{"formula": "amorphous Al2O3 with 7.2 OH per nm²", "case": "reaction O-H* + MoCl5 → O-MoCl4* + HCl at a full inhibitor layer of butanoic acid (bound by nPrCOOH + OH* → C4H7O2* + H2O; 4.5 per nm²), 1.11 nm² cell, gas at 10 Pa", "xc": "transition-state theory on r²SCAN+rVV10", "remark": "not checked against measurements; from a constrained structure, not a true saddle; one patch of a glass that a learned potential made; the final products' energy is unknown; the slab has a lower form; with estimated vibrations", "log10 of the net rate per site in s⁻¹ at 250 °C, ignoring competing reactions": -32.7, "log10 of the net rate per site in s⁻¹ at 400 °C, ignoring competing reactions": -26.0, "log10 of the net rate per site in s⁻¹ at 550 °C, ignoring competing reactions": -21.7}
{"formula": "a-SiO2 with a surface OH coverage of 4.1 per nm²", "case": "reaction Ru(chd)(CO)3 → Ru(chd)(CO)2* + CO (Ru(chd)(CO)3 = tricarbonyl(1,3-cyclohexadiene)ruthenium) at a full inhibitor layer of (dimethylamino)trimethylsilane (bound by SiMe3(NMe2) + H* → SiC3H9* + C2H7N; 2.8 per nm²), less one molecule per cell,, surface cell area 1.45 nm², p = 10 Pa", "xc": "transition-state theory on rev-vdW-DF2//r²SCAN+rVV10", "remark": "not checked against measurements; a product has no bond to the surface, and might desorb; one patch of a glass that a learned potential made; the slab has a lower form; with estimated vibrations", "log10 of the net rate per site in s⁻¹ at 150 °C, ignoring competing reactions": -14.6, "log10 of the net rate per site in s⁻¹ at 250 °C, ignoring competing reactions": -11.9, "log10 of the net rate per site in s⁻¹ at 350 °C, ignoring competing reactions": -10.1}
{"formula": "bare W(110) surface", "case": "reaction Hf(NMe2)4 → Hf(NMe2)3* + NMe2* (Hf(NMe2)4 = tetrakis(dimethylamido)hafnium) at a full inhibitor layer of trimethoxy(propyl)silane (bound by Si(nPr)(OMe)3 → SiC5H13O2* + CH2O* + ½ H2; 2.0 per nm²), surface cell area 1.48 nm², p = 10 Pa", "xc": "transition-state theory on rev-vdW-DF2//r²SCAN+rVV10", "remark": "not checked against measurements; the inhibitors move aside, over an unknown barrier; the product can fall back, so it assumes a further step that takes 1 s; with estimated vibrations", "log10 of the net rate per site in s⁻¹ at 150 °C, ignoring competing reactions": -21.9, "log10 of the net rate per site in s⁻¹ at 250 °C, ignoring competing reactions": -21.5, "log10 of the net rate per site in s⁻¹ at 350 °C, ignoring competing reactions": -21.1}
{"formula": "amorphous Ta2O5 with 4.7 OH per nm²", "case": "reaction O-H* + Ru(tmm)(CO)3 → O-Ru(CO)3(tmm·H)* (Ru(tmm)(CO)3 = tricarbonyl(trimethylenemethane)ruthenium) at a full inhibitor layer of bis(dimethylamino)dimethylsilane (bound by SiMe2(NMe2)2 + H* → SiC4H12N* + C2H7N; 3.1 per nm²), less one molecule per cell,, 1.27 nm² cell, gas at 10 Pa", "xc": "transition-state theory on ωB97M-V//r²SCAN+rVV10", "remark": "not checked against measurements; from a constrained structure, not a true saddle; one patch of a glass that a learned potential made; the product can fall back, so it assumes a further step that takes 1 s; the slab has a lower form; with estimated vibrations", "log10 of the net rate per site in s⁻¹ at 150 °C, ignoring competing reactions": -9.0, "log10 of the net rate per site in s⁻¹ at 250 °C, ignoring competing reactions": -9.4, "log10 of the net rate per site in s⁻¹ at 350 °C, ignoring competing reactions": -10.1}
{"formula": "amorphous Si3N4 with 4.3 NH2 and 4.3 NH per nm², carrying the product of Mo(C6H6)2 → Mo(C6H6)* + C6H6", "case": "reaction Mo(C6H6)* + H2 → MoH(C6H6·H)*, 1.16 nm² cell, gas at 10 Pa", "xc": "transition-state theory on rev-vdW-DF2//r²SCAN+rVV10", "remark": "not checked against measurements; a lower path may exist; includes a rearrangement of the surface; its edge-sharing tetrahedra may be unusually reactive; its electronic state is in doubt; one patch of a glass that a learned potential made; the adsorbed molecule has a nearly broken bond; the precursor's own reaction is doubtful; the product can fall back, so it assumes a further step that takes 1 s; the slab has a lower form; with estimated vibrations", "log10 of the net rate per site in s⁻¹ at 150 °C, ignoring competing reactions": -17.6, "log10 of the net rate per site in s⁻¹ at 250 °C, ignoring competing reactions": -16.2, "log10 of the net rate per site in s⁻¹ at 350 °C, ignoring competing reactions": -15.2, "log10 of the net rate per site in s⁻¹ at 450 °C, ignoring competing reactions": -14.6}
{"formula": "Si(100)(2×1) saturated with one NH2/H pair per dimer (all NH2 on one side of the row)", "case": "reaction NH2* + BuSH → SBu* + NH3 (BuSH = butanethiol), surface cell area 1.18 nm², p = 10 Pa", "xc": "transition-state theory on optB88-vdW//r²SCAN+rVV10", "remark": "r2SCAN+rVV10 missed its lab check on sticking probabilities", "log10 of the net rate per site in s⁻¹ at 150 °C, ignoring competing reactions": -2.1, "log10 of the net rate per site in s⁻¹ at 250 °C, ignoring competing reactions": -2.1, "log10 of the net rate per site in s⁻¹ at 350 °C, ignoring competing reactions": -2.1, "log10 of the net rate per site in s⁻¹ at 450 °C, ignoring competing reactions": -2.1}
{"formula": "amorphous TiO2 with 4.1 OH per nm²", "case": "reaction O-H* + MoCl5 → O-MoCl4* + HCl at a full inhibitor layer of (dimethylamino)trimethylsilane (bound by SiMe3(NMe2) + H* → SiC3H9* + C2H7N; 3.4 per nm²), less one molecule per cell,, 1.46 nm² cell, gas at 10 Pa", "xc": "transition-state theory on HSE06-D3(BJ)//r²SCAN+rVV10", "remark": "not checked against measurements; one patch of a glass that a learned potential made; with estimated vibrations", "log10 of the net rate per site in s⁻¹ at 250 °C, ignoring competing reactions": 0.3, "log10 of the net rate per site in s⁻¹ at 400 °C, ignoring competing reactions": -0.1, "log10 of the net rate per site in s⁻¹ at 550 °C, ignoring competing reactions": -0.3}
{"formula": "TiN(100) (clean surface)", "case": "reaction [C6H4N3]* + Ru(tmm)(CO)3 → [C6H4N3]Ru(tmm)(CO)2* + CO (Ru(tmm)(CO)3 = tricarbonyl(trimethylenemethane)ruthenium) at a full inhibitor layer of benzotriazole (bound by benzotriazole → C6H4N3* + ½ H2; 5.0 per nm²), less one molecule per cell,, surface cell area 1.78 nm², p = 10 Pa", "xc": "transition-state theory on rev-vdW-DF2//r²SCAN+rVV10", "remark": "not checked against measurements; from a constrained structure, not a true saddle; the final products' energy is unknown; with estimated vibrations", "log10 of the net rate per site in s⁻¹ at 150 °C, ignoring competing reactions": -61.2, "log10 of the net rate per site in s⁻¹ at 250 °C, ignoring competing reactions": -50.0, "log10 of the net rate per site in s⁻¹ at 350 °C, ignoring competing reactions": -42.3}
{"formula": "bare Ru(0001) surface", "case": "reaction HfCp2Cl2 → C10H9Cl2Hf* + H* (by C-H scission; HfCp2Cl2 = dichlorobis(cyclopentadienyl)hafnium) at a full inhibitor layer of acetylacetone (enol) (bound by Hacac → C5H7O2* + ½ H2; 2.5 per nm²), less one molecule per cell,, surface cell area 1.57 nm², p = 10 Pa", "xc": "transition-state theory on optB88-vdW//r²SCAN+rVV10", "remark": "not checked against measurements; assumes that the H is carried off; with estimated vibrations", "log10 of the net rate per site in s⁻¹ at 150 °C, ignoring competing reactions": 1.0, "log10 of the net rate per site in s⁻¹ at 250 °C, ignoring competing reactions": 0.7, "log10 of the net rate per site in s⁻¹ at 350 °C, ignoring competing reactions": 0.4}
{"formula": "bare Mo(110) surface", "case": "reaction AlEt3 → C6H14Al* + H* (by C-H scission; AlEt3 = triethylaluminium) at a full inhibitor layer of butanethiol (bound by BuSH → C4H9S* + ½ H2; 5.9 per nm²), less one molecule per cell,, surface cell area 1.54 nm², p = 10 Pa", "xc": "transition-state theory on r²SCAN+rVV10", "remark": "not checked against measurements; an unconfirmed saddle; assumes that the H is carried off; the inhibitors move aside, over an unknown barrier; the top may be a constrained point on the way into the layer; with estimated vibrations", "log10 of the net rate per site in s⁻¹ at 150 °C, ignoring competing reactions": -14.9, "log10 of the net rate per site in s⁻¹ at 250 °C, ignoring competing reactions": -12.6, "log10 of the net rate per site in s⁻¹ at 350 °C, ignoring competing reactions": -11.0}
{"formula": "amorphous HfO2 with 6.7 OH per nm²", "case": "reaction [C6H6N]* + Hf(MeCp)2Me(OMe) → Me* + [C6H6N]Hf(MeCp)2(OMe) (Hf(MeCp)2Me(OMe) = methoxo(methyl)bis(methylcyclopentadienyl)hafnium) at a full inhibitor layer of aniline (bound by aniline + OH* → C6H6N* + H2O; 4.2 per nm²), less one molecule per cell,, 1.19 nm² cell, gas at 10 Pa", "xc": "transition-state theory on HSE06-D3(BJ)//r²SCAN+rVV10", "remark": "not checked against measurements; one patch of a glass that a learned potential made; with estimated vibrations", "log10 of the net rate per site in s⁻¹ at 150 °C, ignoring competing reactions": -22.4, "log10 of the net rate per site in s⁻¹ at 250 °C, ignoring competing reactions": -18.9, "log10 of the net rate per site in s⁻¹ at 350 °C, ignoring competing reactions": -16.5}
{"formula": "hydroxylated monoclinic ZrO2(-111), with 4.5 bridging OH per nm²", "case": "reaction O-H* + Ru(EtCp)(NC4H4) → O-Ru(NC4H4)* + EtCpH (Ru(EtCp)(NC4H4) = (ethylcyclopentadienyl)(pyrrolyl)ruthenium), 1.33 nm² cell, gas at 10 Pa", "xc": "transition-state theory on r²SCAN+rVV10", "remark": "this method missed its lab check on sticking probabilities; a higher saddle may lie on the way; an upper limit; with estimated vibrations", "log10 of the net rate per site in s⁻¹ at 150 °C, ignoring competing reactions": -14.5, "log10 of the net rate per site in s⁻¹ at 250 °C, ignoring competing reactions": -8.6, "log10 of the net rate per site in s⁻¹ at 350 °C, ignoring competing reactions": -6.4, "log10 of the net rate per site in s⁻¹ at 450 °C, ignoring competing reactions": -5.2}
{"formula": "bare Cu(111)", "case": "reaction [C6H6N]* + TaCl5 → Cl* + [C6H6N]TaCl4 at a full inhibitor layer of aniline (bound by aniline → C6H6N* + ½ H2; 5.4 per nm²), 1.48 nm² cell, gas at 10 Pa", "xc": "transition-state theory on rev-vdW-DF2//r²SCAN+rVV10", "remark": "not checked against measurements; a lower path may exist; an inhibitor lifts off the surface, over an unknown barrier; from a constrained structure, not a true saddle; the final products' energy is unknown; the top may be a constrained point on the way into the layer; with estimated vibrations", "log10 of the net rate per site in s⁻¹ at 250 °C, ignoring competing reactions": -59.4, "log10 of the net rate per site in s⁻¹ at 400 °C, ignoring competing reactions": -46.2, "log10 of the net rate per site in s⁻¹ at 550 °C, ignoring competing reactions": -37.8}
{"formula": "AlN(0001), with NH2 on three in four of the top Al atoms and NH3 on the rest, carrying the product of Ru(tmm)(CO)3 → Ru(tmm)(CO)2* + CO", "case": "reaction Ru(tmm)(CO)2* + H2 → Ru(tmm)(CO)2(H2) (which leaves the surface), 1.00 nm² cell, gas at 10 Pa", "xc": "transition-state theory on rev-vdW-DF2//r²SCAN+rVV10", "remark": "not checked against measurements; the polar slab has an unscreened field; the precursor's own reaction is doubtful", "log10 of the net rate per site in s⁻¹ at 150 °C, ignoring competing reactions": -4.2, "log10 of the net rate per site in s⁻¹ at 250 °C, ignoring competing reactions": -2.5, "log10 of the net rate per site in s⁻¹ at 350 °C, ignoring competing reactions": -1.4, "log10 of the net rate per site in s⁻¹ at 450 °C, ignoring competing reactions": -0.5}